Simulation summary

Crystal, Space group, System, Functional, Remark, Result
AgBC₄P₃N, R3m, -, DFT (PBEsol), -, highest phonon frequency at q = 0 for the cell used in the calculation 2285 cm^-1
Au₁₂CuIn₃, P4/mmm, "indium-site gallium (site 1 of 2), 1 in every 6 substituted", r2SCAN+SOC, doubtful: it includes the strain energy of another functional's geometry, substitution energy E_sub 0.41 eV
Fe₄Rh₅Cu, P4/mmm, "(101) slab, 8.8 Å thick film", HISS, doubtful: it includes the strain energy of another functional's geometry, surface energy γ 2.34 J/m²
Sn3Se4, R-3m, "sheet, 2 layers", r2SCAN+rVV10, doubtful, N(E) within ~0.2 eV of EF 0.413 states/eV per atom
Sc₄Ir₂Au, R-3m, "scandium-site magnesium (11-fold site), 1 in every 16 substituted", DFT-LDA, -, N(E) within ~0.4 eV of EF 0.586 states/eV per atom
ordered In₀.₅Ga₀.₅As, R-3m, "gallium-site thallium, 1 in every 7 substituted", DFT (PBEsol), doubtful, lattice constant c 18.89 Å
ordered Cd₀.₆Hg₀.₂Zn₀.₂S, R3m, "(11-20) slab, 4.1 Å thick film", r2SCAN meta-GGA, -, calculated minimum direct energy gap 2.293 eV
TaW6, I4/mmm, "(100) surface, 4.8 Å film", DFT (PBEsol), -, calculated band gap Eg 0.00 eV
Ru, R-3m, "neutral hydrogen in an interstitial position, 36-atom simulation cell", r2SCAN meta-GGA, -, N(E) within ~0.4 eV of EF 0.840 states/eV per atom
Pb₂CdSeTe₂, Imm2, "(010) slab, 9.3 Å thick film", r2SCAN meta-GGA, -, mean nearest-neighbour distance 2.965 Å; slab thickness between the outermost nuclei 6.685 Å; minimum interatomic distance 2.913 Å
Sr2AgCuBi2, Amm2, -, PET-OMat-S (machine-learned potential), -, mean atomic volume 29.7 Å³/atom
Ca2Cu4SiGe, P-3m1, -, DFT (PBEsol), -, enthalpy of formation -0.31 eV/atom
HfPdSb, P-62m, -, PBEsol+DMFT, -, maximum dynamically screened moment of a d shell in the paramagnetic state 0.022 μB; largest instantaneous d-shell magnetic moment 0.706 μB; quasiparticle mass renormalization 1.006
SrMoNiP₂, I-4m2, -, DFT-LDA, -, N(E) within ~0.4 eV of EF 0.516 states/eV per atom
Ta₂TiO₆, P4₂/mnm, "(001) slab, 4.4 Å thick film", r2SCAN meta-GGA, -, largest local spin magnetic moment μ_spin 0.000 μB
Ba₃SrPt₃, R-3, "(11-20) slab, 9.3 Å thick film", rev-vdW-DF2, -, WF 2.70 eV